{"formula": "K4ThO4", "sg": "C2/m", "case": "(010)-oriented surface, slab thickness = 7.5 Å", "xc": "r²SCAN", "surface energy [J/m2]": 0.60}